Relaxed structures from a DFT study of CH2OH adsorbed on Ir(111) precovered with 1.9 (Cp) per nm²

They can include metastable forms and reference structures, such as a clean host or a free molecule. Learned potentials proposed many of the starting structures, and made any amorphous part.

A slab (C16H18Ir150O), relaxed in rev-vdW-DF2 with the first 100 atoms held:
185
Lattice="13.643 0 0 -6.8215 11.8152 0 0 0 27.5" pbc="T T F"
Ir 1.364 0.788 6
Ir 4.093 0.788 6
Ir 6.821 0.788 6
Ir 9.55 0.788 6
Ir 12.279 0.788 6
Ir 0 3.151 6
Ir 2.729 3.151 6
Ir 5.457 3.151 6
Ir 8.186 3.151 6
Ir 10.914 3.151 6
Ir -1.364 5.514 6
Ir 1.364 5.514 6
Ir 4.093 5.514 6
Ir 6.822 5.514 6
Ir 9.55 5.514 6
Ir -2.729 7.877 6
Ir 0 7.877 6
Ir 2.729 7.877 6
Ir 5.457 7.877 6
Ir 8.186 7.877 6
Ir -4.093 10.24 6
Ir -1.364 10.24 6
Ir 1.364 10.24 6
Ir 4.093 10.24 6
Ir 6.822 10.24 6
Ir 0 0 8.228
Ir 2.729 0 8.228
Ir 5.457 0 8.228
Ir 8.186 0 8.228
Ir 10.914 0 8.228
Ir -1.364 2.363 8.228
Ir 1.364 2.363 8.228
Ir 4.093 2.363 8.228
Ir 6.822 2.363 8.228
Ir 9.55 2.363 8.228
Ir -2.729 4.726 8.228
Ir 0 4.726 8.228
Ir 2.729 4.726 8.228
Ir 5.457 4.726 8.228
Ir 8.186 4.726 8.228
Ir -4.093 7.089 8.228
Ir -1.364 7.089 8.228
Ir 1.364 7.089 8.228
Ir 4.093 7.089 8.228
Ir 6.821 7.089 8.228
Ir -5.457 9.452 8.228
Ir -2.729 9.452 8.228
Ir 0 9.452 8.228
Ir 2.729 9.452 8.228
Ir 5.457 9.452 8.228
Ir 0 1.575 10.456
Ir 2.729 1.575 10.456
Ir 5.457 1.575 10.456
Ir 8.186 1.575 10.456
Ir 10.914 1.575 10.456
Ir -1.364 3.938 10.456
Ir 1.364 3.938 10.456
Ir 4.093 3.938 10.456
Ir 6.822 3.938 10.456
Ir 9.55 3.938 10.456
Ir -2.729 6.301 10.456
Ir 0 6.301 10.456
Ir 2.729 6.301 10.456
Ir 5.457 6.301 10.456
Ir 8.186 6.301 10.456
Ir -4.093 8.665 10.456
Ir -1.364 8.665 10.456
Ir 1.364 8.665 10.456
Ir 4.093 8.665 10.456
Ir 6.821 8.665 10.456
Ir -5.457 11.027 10.456
Ir -2.729 11.027 10.456
Ir 0 11.027 10.456
Ir 2.729 11.027 10.456
Ir 5.457 11.027 10.456
Ir 1.364 0.788 12.684
Ir 4.093 0.788 12.684
Ir 6.821 0.788 12.684
Ir 9.55 0.788 12.684
Ir 12.279 0.788 12.684
Ir 0 3.151 12.684
Ir 2.729 3.151 12.684
Ir 5.457 3.151 12.684
Ir 8.186 3.151 12.684
Ir 10.914 3.151 12.684
Ir -1.364 5.514 12.684
Ir 1.364 5.514 12.684
Ir 4.093 5.514 12.684
Ir 6.822 5.514 12.684
Ir 9.55 5.514 12.684
Ir -2.729 7.877 12.684
Ir 0 7.877 12.684
Ir 2.729 7.877 12.684
Ir 5.457 7.877 12.684
Ir 8.186 7.877 12.684
Ir -4.093 10.24 12.684
Ir -1.364 10.24 12.684
Ir 1.364 10.24 12.684
Ir 4.093 10.24 12.684
Ir 6.822 10.24 12.684
Ir 0 0.011 14.898
Ir 2.745 0.012 14.938
Ir 8.206 0 14.905
Ir -1.357 2.367 14.899
Ir 1.369 2.368 14.908
Ir 4.082 2.358 14.904
Ir 6.826 2.372 14.897
Ir 9.559 2.38 14.913
Ir 0.017 4.729 14.923
Ir 2.716 4.722 14.908
Ir 5.461 4.723 14.902
Ir 8.192 4.729 14.91
Ir 10.906 4.721 14.908
Ir -1.363 7.099 14.901
Ir 1.367 7.097 14.897
Ir 4.096 7.104 14.913
Ir 6.836 7.085 14.905
Ir 9.545 7.075 14.896
Ir -2.722 9.442 14.896
Ir -0.002 9.445 14.919
Ir 5.439 9.447 14.903
Ir 2.73 9.456 14.916
Ir 8.183 9.454 14.887
Ir -1.366 11.812 14.899
Ir 4.082 11.807 14.908
Ir 4.115 3.952 17.045
Ir -2.702 6.33 17.043
Ir 5.443 6.307 17.047
Ir 5.486 11.042 17.049
Ir 0 11.067 17.042
Ir -0.021 1.564 17.145
Ir 5.469 1.571 17.068
Ir 8.188 1.566 17.053
Ir 10.928 1.59 17.066
Ir -1.377 3.952 17.052
Ir -0.012 6.328 17.077
Ir 2.73 6.294 17.053
Ir 1.351 8.649 17.149
Ir -4.125 8.668 17.051
Ir 6.837 8.677 17.062
Ir -5.468 10.992 17.053
Ir -2.73 11.02 17.095
Ir 6.794 3.921 17.152
Ir -1.381 8.685 17.227
Ir 2.743 1.569 17.267
Ir 9.57 3.926 17.28
Ir 1.348 3.975 17.279
Ir 8.174 6.328 17.27
Ir 4.114 8.648 17.273
Ir 2.726 11.059 17.278
C 0.492 1.849 19.193
C 7.31 4.223 19.195
C 1.878 8.932 19.196
C -1.73 9.18 19.222
C 1.875 1.282 19.268
C 2.833 2.353 19.311
C 0.68 3.332 19.276
C 2.084 3.641 19.318
C 8.694 3.658 19.277
C 9.654 4.729 19.316
C 7.499 5.706 19.27
C 8.903 6.015 19.312
C 3.264 8.374 19.274
C 4.22 9.447 19.308
C 2.061 10.416 19.277
O -2.277 10.55 19.332
C 3.464 10.732 19.31
H -1.506 11.165 19.312
H 2.069 0.282 19.661
H 3.83 2.269 19.745
H 8.88 2.663 19.683
H -0.094 3.986 19.68
H 6.724 6.36 19.672
H 3.455 7.379 19.68
H -2.507 8.541 19.66
H 5.22 9.372 19.738
H 1.29 11.069 19.689
H -0.275 1.4 19.837
H 6.544 3.778 19.842
H 2.503 4.544 19.762
H 10.649 4.649 19.757
H 9.314 6.923 19.755
H 1.125 8.47 19.847
H -0.815 9.133 19.83
H 3.88 11.638 19.754

A slab (C16H18Ir150O), relaxed in rev-vdW-DF2 with the first 100 atoms held:
185
Lattice="13.643 0 0 -6.8215 11.8152 0 0 0 27.5" pbc="T T F"
Ir 1.364 0.788 6
Ir 4.093 0.788 6
Ir 6.821 0.788 6
Ir 9.55 0.788 6
Ir 12.279 0.788 6
Ir 0 3.151 6
Ir 2.729 3.151 6
Ir 5.457 3.151 6
Ir 8.186 3.151 6
Ir 10.914 3.151 6
Ir -1.364 5.514 6
Ir 1.364 5.514 6
Ir 4.093 5.514 6
Ir 6.822 5.514 6
Ir 9.55 5.514 6
Ir -2.729 7.877 6
Ir 0 7.877 6
Ir 2.729 7.877 6
Ir 5.457 7.877 6
Ir 8.186 7.877 6
Ir -4.093 10.24 6
Ir -1.364 10.24 6
Ir 1.364 10.24 6
Ir 4.093 10.24 6
Ir 6.822 10.24 6
Ir 0 0 8.228
Ir 2.729 0 8.228
Ir 5.457 0 8.228
Ir 8.186 0 8.228
Ir 10.914 0 8.228
Ir -1.364 2.363 8.228
Ir 1.364 2.363 8.228
Ir 4.093 2.363 8.228
Ir 6.822 2.363 8.228
Ir 9.55 2.363 8.228
Ir -2.729 4.726 8.228
Ir 0 4.726 8.228
Ir 2.729 4.726 8.228
Ir 5.457 4.726 8.228
Ir 8.186 4.726 8.228
Ir -4.093 7.089 8.228
Ir -1.364 7.089 8.228
Ir 1.364 7.089 8.228
Ir 4.093 7.089 8.228
Ir 6.821 7.089 8.228
Ir -5.457 9.452 8.228
Ir -2.729 9.452 8.228
Ir 0 9.452 8.228
Ir 2.729 9.452 8.228
Ir 5.457 9.452 8.228
Ir 0 1.575 10.456
Ir 2.729 1.575 10.456
Ir 5.457 1.575 10.456
Ir 8.186 1.575 10.456
Ir 10.914 1.575 10.456
Ir -1.364 3.938 10.456
Ir 1.364 3.938 10.456
Ir 4.093 3.938 10.456
Ir 6.822 3.938 10.456
Ir 9.55 3.938 10.456
Ir -2.729 6.301 10.456
Ir 0 6.301 10.456
Ir 2.729 6.301 10.456
Ir 5.457 6.301 10.456
Ir 8.186 6.301 10.456
Ir -4.093 8.665 10.456
Ir -1.364 8.665 10.456
Ir 1.364 8.665 10.456
Ir 4.093 8.665 10.456
Ir 6.821 8.665 10.456
Ir -5.457 11.027 10.456
Ir -2.729 11.027 10.456
Ir 0 11.027 10.456
Ir 2.729 11.027 10.456
Ir 5.457 11.027 10.456
Ir 1.364 0.788 12.684
Ir 4.093 0.788 12.684
Ir 6.821 0.788 12.684
Ir 9.55 0.788 12.684
Ir 12.279 0.788 12.684
Ir 0 3.151 12.684
Ir 2.729 3.151 12.684
Ir 5.457 3.151 12.684
Ir 8.186 3.151 12.684
Ir 10.914 3.151 12.684
Ir -1.364 5.514 12.684
Ir 1.364 5.514 12.684
Ir 4.093 5.514 12.684
Ir 6.822 5.514 12.684
Ir 9.55 5.514 12.684
Ir -2.729 7.877 12.684
Ir 0 7.877 12.684
Ir 2.729 7.877 12.684
Ir 5.457 7.877 12.684
Ir 8.186 7.877 12.684
Ir -4.093 10.24 12.684
Ir -1.364 10.24 12.684
Ir 1.364 10.24 12.684
Ir 4.093 10.24 12.684
Ir 6.822 10.24 12.684
Ir 2.739 0.008 14.947
Ir 8.194 0.006 14.888
Ir 13.636 0.005 14.926
Ir -1.355 2.36 14.899
Ir 1.368 2.362 14.91
Ir 4.08 2.356 14.906
Ir 6.823 2.385 14.902
Ir 9.554 2.381 14.908
Ir 0.016 4.724 14.922
Ir 2.719 4.719 14.904
Ir 5.464 4.717 14.919
Ir 8.185 4.724 14.911
Ir 10.906 4.715 14.916
Ir -1.37 7.094 14.898
Ir 1.366 7.089 14.885
Ir 4.093 7.103 14.911
Ir 6.824 7.094 14.914
Ir 9.545 7.079 14.89
Ir -2.731 9.442 14.897
Ir -0.015 9.444 14.901
Ir 2.745 9.444 14.907
Ir 5.454 9.454 14.912
Ir 8.172 9.452 14.898
Ir -1.371 11.811 14.894
Ir 4.116 11.808 14.908
Ir 8.186 1.541 17.046
Ir 4.102 3.947 17.047
Ir 5.42 6.285 17.038
Ir -5.436 11.004 17.042
Ir 2.697 11.049 17.039
Ir -0.018 1.589 17.144
Ir 5.465 1.554 17.064
Ir 10.922 1.585 17.06
Ir -1.379 3.953 17.053
Ir -2.702 6.328 17.052
Ir -0.003 6.341 17.076
Ir 2.701 6.321 17.07
Ir 8.195 6.318 17.135
Ir -4.111 8.649 17.054
Ir 1.341 8.658 17.07
Ir 6.834 8.66 17.146
Ir -2.726 11.017 17.101
Ir 0.032 11.041 17.058
Ir -1.369 8.685 17.232
Ir 2.748 1.571 17.279
Ir 6.792 3.931 17.27
Ir 9.582 3.936 17.276
Ir 1.347 3.987 17.282
Ir 4.053 8.642 17.277
Ir 5.448 11.047 17.277
C 0.499 1.875 19.196
C 8.189 5.744 19.187
C 6.308 8.931 19.192
C -1.7 9.166 19.234
C 1.886 1.309 19.275
C 2.842 2.384 19.313
C 0.687 3.357 19.278
C 7.444 3.465 19.308
C 8.934 3.466 19.312
C 2.09 3.669 19.318
C 7.003 4.833 19.267
C 9.374 4.834 19.273
C 4.925 8.362 19.273
C 3.963 9.431 19.312
C 6.116 10.411 19.271
O -2.227 10.539 19.349
C 4.711 10.72 19.311
H -1.444 11.138 19.31
H 2.095 0.319 19.686
H -0.09 4.01 19.681
H 6.049 5.169 19.678
H 10.328 5.179 19.674
H 4.735 7.369 19.682
H -2.482 8.529 19.669
H 2.967 9.347 19.749
H 6.889 11.053 19.689
H -0.269 1.44 19.849
H 3.836 2.301 19.754
H 6.876 2.646 19.751
H 9.505 2.648 19.753
H 2.504 4.578 19.756
H 8.194 6.629 19.835
H 7.076 8.495 19.843
H -0.769 9.099 19.817
H 4.29 11.623 19.755

A slab (C16H18Ir150O), relaxed in rev-vdW-DF2 with the first 100 atoms held:
185
Lattice="13.643 0 0 -6.8215 11.8152 0 0 0 27.5" pbc="T T F"
Ir 1.364 0.788 6
Ir 4.093 0.788 6
Ir 6.821 0.788 6
Ir 9.55 0.788 6
Ir 12.279 0.788 6
Ir 0 3.151 6
Ir 2.729 3.151 6
Ir 5.457 3.151 6
Ir 8.186 3.151 6
Ir 10.914 3.151 6
Ir -1.364 5.514 6
Ir 1.364 5.514 6
Ir 4.093 5.514 6
Ir 6.822 5.514 6
Ir 9.55 5.514 6
Ir -2.729 7.877 6
Ir 0 7.877 6
Ir 2.729 7.877 6
Ir 5.457 7.877 6
Ir 8.186 7.877 6
Ir -4.093 10.24 6
Ir -1.364 10.24 6
Ir 1.364 10.24 6
Ir 4.093 10.24 6
Ir 6.822 10.24 6
Ir 0 0 8.228
Ir 2.729 0 8.228
Ir 5.457 0 8.228
Ir 8.186 0 8.228
Ir 10.914 0 8.228
Ir -1.364 2.363 8.228
Ir 1.364 2.363 8.228
Ir 4.093 2.363 8.228
Ir 6.822 2.363 8.228
Ir 9.55 2.363 8.228
Ir -2.729 4.726 8.228
Ir 0 4.726 8.228
Ir 2.729 4.726 8.228
Ir 5.457 4.726 8.228
Ir 8.186 4.726 8.228
Ir -4.093 7.089 8.228
Ir -1.364 7.089 8.228
Ir 1.364 7.089 8.228
Ir 4.093 7.089 8.228
Ir 6.821 7.089 8.228
Ir -5.457 9.452 8.228
Ir -2.729 9.452 8.228
Ir 0 9.452 8.228
Ir 2.729 9.452 8.228
Ir 5.457 9.452 8.228
Ir 0 1.575 10.456
Ir 2.729 1.575 10.456
Ir 5.457 1.575 10.456
Ir 8.186 1.575 10.456
Ir 10.914 1.575 10.456
Ir -1.364 3.938 10.456
Ir 1.364 3.938 10.456
Ir 4.093 3.938 10.456
Ir 6.822 3.938 10.456
Ir 9.55 3.938 10.456
Ir -2.729 6.301 10.456
Ir 0 6.301 10.456
Ir 2.729 6.301 10.456
Ir 5.457 6.301 10.456
Ir 8.186 6.301 10.456
Ir -4.093 8.665 10.456
Ir -1.364 8.665 10.456
Ir 1.364 8.665 10.456
Ir 4.093 8.665 10.456
Ir 6.821 8.665 10.456
Ir -5.457 11.027 10.456
Ir -2.729 11.027 10.456
Ir 0 11.027 10.456
Ir 2.729 11.027 10.456
Ir 5.457 11.027 10.456
Ir 1.364 0.788 12.684
Ir 4.093 0.788 12.684
Ir 6.821 0.788 12.684
Ir 9.55 0.788 12.684
Ir 12.279 0.788 12.684
Ir 0 3.151 12.684
Ir 2.729 3.151 12.684
Ir 5.457 3.151 12.684
Ir 8.186 3.151 12.684
Ir 10.914 3.151 12.684
Ir -1.364 5.514 12.684
Ir 1.364 5.514 12.684
Ir 4.093 5.514 12.684
Ir 6.822 5.514 12.684
Ir 9.55 5.514 12.684
Ir -2.729 7.877 12.684
Ir 0 7.877 12.684
Ir 2.729 7.877 12.684
Ir 5.457 7.877 12.684
Ir 8.186 7.877 12.684
Ir -4.093 10.24 12.684
Ir -1.364 10.24 12.684
Ir 1.364 10.24 12.684
Ir 4.093 10.24 12.684
Ir 6.822 10.24 12.684
Ir 5.454 0.011 14.907
Ir 8.185 0.013 14.899
Ir 10.915 -0.001 14.89
Ir 4.107 2.349 14.917
Ir -1.365 2.375 14.903
Ir 1.363 2.366 14.89
Ir 6.822 2.361 14.91
Ir 9.54 2.354 14.908
Ir -2.719 4.721 14.902
Ir -0.006 4.73 14.92
Ir 2.732 4.742 14.918
Ir 5.461 4.722 14.901
Ir 8.181 4.725 14.902
Ir -4.087 7.103 14.919
Ir -1.357 7.084 14.896
Ir 1.367 7.088 14.912
Ir 4.08 7.08 14.91
Ir 6.825 7.093 14.902
Ir -2.741 9.444 14.907
Ir 2.716 9.442 14.905
Ir 5.462 9.447 14.904
Ir -5.452 9.451 14.91
Ir 0.015 9.451 14.916
Ir -6.803 11.811 14.911
Ir -4.099 11.806 14.899
Ir 9.573 3.948 17.049
Ir -1.376 8.671 17.047
Ir 4.116 8.685 17.047
Ir -2.721 11.036 17.043
Ir -0.005 11.015 17.043
Ir 0.002 1.59 17.073
Ir 2.708 1.586 17.067
Ir 10.919 1.56 17.065
Ir 1.368 3.897 17.055
Ir 4.077 3.947 17.056
Ir -2.72 6.296 17.067
Ir -0.02 6.304 17.136
Ir 5.469 6.295 17.067
Ir 8.188 6.276 17.061
Ir 6.796 8.649 17.145
Ir 2.75 11.041 17.063
Ir 5.429 11.046 17.052
Ir -1.369 3.928 17.229
Ir 6.827 3.967 17.151
Ir 5.429 1.573 17.273
Ir 8.216 1.573 17.277
Ir 2.746 6.279 17.271
Ir -4.076 8.644 17.28
Ir 1.362 8.699 17.266
Ir -5.473 11.055 17.27
C 6.824 3.372 19.198
C 0.466 6.615 19.192
C 7.307 8.941 19.193
C 6.076 1.094 19.312
C 7.566 1.093 19.316
C 5.637 2.463 19.272
C 8.008 2.46 19.28
C -1.459 3.859 19.342
C 1.832 6.015 19.274
C 2.821 7.058 19.311
C 0.691 8.09 19.269
C 2.102 8.364 19.305
C 8.69 8.376 19.277
C -3.994 9.447 19.318
C 7.494 10.424 19.27
C -4.745 10.733 19.315
H 10.554 4.923 19.409
H 11.793 2.859 19.599
H 4.682 2.805 19.675
H 8.96 2.795 19.695
H 1.995 5.012 19.67
H 8.877 7.382 19.686
H -0.068 8.76 19.676
H 2.546 9.261 19.742
H 6.717 11.079 19.667
H 5.503 0.277 19.755
H 8.138 0.276 19.756
H -0.448 3.965 19.762
H 6.824 4.26 19.842
H -0.338 6.195 19.807
H 3.811 6.952 19.757
H 6.538 8.495 19.835
H -3.002 9.361 19.763
H -4.334 11.642 19.755
O -2.253 4.883 19.926

A slab (C16H18Ir150O), relaxed in rev-vdW-DF2 with the first 100 atoms held:
185
Lattice="13.643 0 0 -6.8215 11.8152 0 0 0 27.5" pbc="T T F"
Ir 1.364 0.788 6
Ir 4.093 0.788 6
Ir 6.821 0.788 6
Ir 9.55 0.788 6
Ir 12.279 0.788 6
Ir 0 3.151 6
Ir 2.729 3.151 6
Ir 5.457 3.151 6
Ir 8.186 3.151 6
Ir 10.914 3.151 6
Ir -1.364 5.514 6
Ir 1.364 5.514 6
Ir 4.093 5.514 6
Ir 6.822 5.514 6
Ir 9.55 5.514 6
Ir -2.729 7.877 6
Ir 0 7.877 6
Ir 2.729 7.877 6
Ir 5.457 7.877 6
Ir 8.186 7.877 6
Ir -4.093 10.24 6
Ir -1.364 10.24 6
Ir 1.364 10.24 6
Ir 4.093 10.24 6
Ir 6.822 10.24 6
Ir 0 0 8.228
Ir 2.729 0 8.228
Ir 5.457 0 8.228
Ir 8.186 0 8.228
Ir 10.914 0 8.228
Ir -1.364 2.363 8.228
Ir 1.364 2.363 8.228
Ir 4.093 2.363 8.228
Ir 6.822 2.363 8.228
Ir 9.55 2.363 8.228
Ir -2.729 4.726 8.228
Ir 0 4.726 8.228
Ir 2.729 4.726 8.228
Ir 5.457 4.726 8.228
Ir 8.186 4.726 8.228
Ir -4.093 7.089 8.228
Ir -1.364 7.089 8.228
Ir 1.364 7.089 8.228
Ir 4.093 7.089 8.228
Ir 6.821 7.089 8.228
Ir -5.457 9.452 8.228
Ir -2.729 9.452 8.228
Ir 0 9.452 8.228
Ir 2.729 9.452 8.228
Ir 5.457 9.452 8.228
Ir 0 1.575 10.456
Ir 2.729 1.575 10.456
Ir 5.457 1.575 10.456
Ir 8.186 1.575 10.456
Ir 10.914 1.575 10.456
Ir -1.364 3.938 10.456
Ir 1.364 3.938 10.456
Ir 4.093 3.938 10.456
Ir 6.822 3.938 10.456
Ir 9.55 3.938 10.456
Ir -2.729 6.301 10.456
Ir 0 6.301 10.456
Ir 2.729 6.301 10.456
Ir 5.457 6.301 10.456
Ir 8.186 6.301 10.456
Ir -4.093 8.665 10.456
Ir -1.364 8.665 10.456
Ir 1.364 8.665 10.456
Ir 4.093 8.665 10.456
Ir 6.821 8.665 10.456
Ir -5.457 11.027 10.456
Ir -2.729 11.027 10.456
Ir 0 11.027 10.456
Ir 2.729 11.027 10.456
Ir 5.457 11.027 10.456
Ir 1.364 0.788 12.684
Ir 4.093 0.788 12.684
Ir 6.821 0.788 12.684
Ir 9.55 0.788 12.684
Ir 12.279 0.788 12.684
Ir 0 3.151 12.684
Ir 2.729 3.151 12.684
Ir 5.457 3.151 12.684
Ir 8.186 3.151 12.684
Ir 10.914 3.151 12.684
Ir -1.364 5.514 12.684
Ir 1.364 5.514 12.684
Ir 4.093 5.514 12.684
Ir 6.822 5.514 12.684
Ir 9.55 5.514 12.684
Ir -2.729 7.877 12.684
Ir 0 7.877 12.684
Ir 2.729 7.877 12.684
Ir 5.457 7.877 12.684
Ir 8.186 7.877 12.684
Ir -4.093 10.24 12.684
Ir -1.364 10.24 12.684
Ir 1.364 10.24 12.684
Ir 4.093 10.24 12.684
Ir 6.822 10.24 12.684
Ir 8.18 0.003 14.91
Ir 10.905 0.001 14.903
Ir -1.367 2.379 14.912
Ir 1.363 2.371 14.895
Ir 4.097 2.374 14.909
Ir 6.837 2.355 14.904
Ir 9.537 2.368 14.927
Ir -2.73 4.728 14.914
Ir -0.013 4.715 14.932
Ir 2.736 4.727 14.893
Ir 5.455 4.72 14.899
Ir 8.193 4.722 14.905
Ir -4.084 7.092 14.934
Ir -1.383 7.078 14.902
Ir 1.353 7.091 14.897
Ir 4.105 7.092 14.874
Ir 6.822 7.1 14.915
Ir -2.735 9.442 14.897
Ir 5.475 9.444 14.904
Ir -0.008 9.47 14.915
Ir 2.728 9.467 14.897
Ir 8.181 9.453 14.912
Ir -6.81 11.806 14.903
Ir -4.106 11.808 14.905
Ir -1.356 11.809 14.91
Ir 5.432 1.593 17.046
Ir 10.945 1.551 17.04
Ir 8.145 6.279 17.041
Ir -2.724 11.033 17.046
Ir 5.434 11.037 17.04
Ir 0.009 1.581 17.064
Ir 2.727 1.569 17.058
Ir 1.382 3.926 17.091
Ir 6.798 3.947 17.067
Ir 9.52 3.946 17.144
Ir 0.032 6.325 17.051
Ir 2.733 6.341 17.055
Ir 5.428 6.29 17.076
Ir 1.367 8.63 17.057
Ir 4.077 8.645 17.06
Ir -4.081 8.677 17.141
Ir -1.375 8.667 17.068
Ir 2.749 11.004 17.148
Ir 4.074 3.931 17.219
Ir 8.177 1.584 17.27
Ir -1.345 3.909 17.282
Ir -2.73 6.32 17.274
Ir 6.787 8.641 17.278
Ir -0.033 11.002 17.271
Ir -5.46 11.06 17.277
C 3.544 3.899 19.239
C 10.038 4.22 19.194
C -4.6 8.965 19.193
C 2.217 11.283 19.191
C 8.846 0.948 19.267
C 7.442 1.257 19.312
C 11.415 3.637 19.274
C -1.254 4.694 19.318
H 2.026 5.16 19.258
C 10.249 5.698 19.271
C -1.987 5.989 19.316
C 7.66 8.391 19.273
C 6.694 9.457 19.309
C -4.799 10.446 19.275
C -6.205 10.748 19.31
C 0.836 10.715 19.269
C -0.126 11.783 19.314
O 2.114 4.183 19.39
H 9.619 1.593 19.683
H 11.604 2.642 19.682
H 3.685 2.901 19.672
H 9.483 6.351 19.687
H 7.465 7.401 19.687
H 0.653 9.715 19.666
H -4.029 11.104 19.681
H -6.627 11.654 19.746
H 7.023 2.163 19.753
H 9.262 3.799 19.847
H -0.268 4.585 19.769
H 4.115 4.656 19.798
H -1.557 6.892 19.753
H -3.828 8.536 19.846
H 5.701 9.367 19.75
H 2.984 10.838 19.837
H -1.121 11.699 19.753
